DFT results

Q: What does HISS give for a (010)-oriented surface of CdZn₄S₂Te₃ (space group Cm) (t_film = 4.2 Å)?
A: The theoretical energy gap is 3.69 eV.

Task: estimate the DFT-LDA result for the sodium cobalt oxide Na₃CoO₂ (space group P4₂/mnm).
Answer: maximum site-projected spin moment 1.742 μB

Task: estimate the rev-vdW-DF2 result for LaOs₂GaCuC (space group P4mm).
Answer: theoretical energy gap 0.00 eV

Task: estimate the r²SCAN result for the Mg-Zr-Pd-Pt compound Mg₄Zr₄Pd₃Pt₅ (space group Cm).
Answer: DOS within ~0.4 eV of E_F 0.546 states/eV per atom and E_mix (ref. MgZrPd₂ and MgZrPt₂, both P63/mmc) -17.08 meV atom⁻¹

Q: What does r²SCAN give for a (112̄0)-oriented surface of WTiSiC₃ (space group P3m1) (t_film = 9.5 Å)?
A: The ⟨d_NN⟩ is 1.919 angstrom, the film thickness measured between the outermost atomic centers is 8.164 angstrom and the minimum distance between any two atoms is 1.775 angstrom.

Q: What does HSE give for the (010) surface of Ba2AgIn2 (space group C2/m) (10.4 Å film)?
A: The electron work function is 2.87 eV.

Q: What does HSE give for Hf₅Zr₃N₈O₄ (space group Imm2)?
A: The D_calc is 6.397 g/cm3, the ⟨d_NN⟩ is 2.024 angstrom, the lattice constant a is 5.646 angstrom, the lattice constant b is 11.29 angstrom, the lattice constant c is 10.93 angstrom and the mean bond length at the Hf site for 5-fold coordination is 2.101 angstrom.

Q: What does HSE give for Li substituting for Ru in FeSi-type RuSi (space group P213) (1 in 16) (remark: doubtful: it includes the strain energy of another functional's geometry)?
A: The ΔE_sub is 1.22 eV.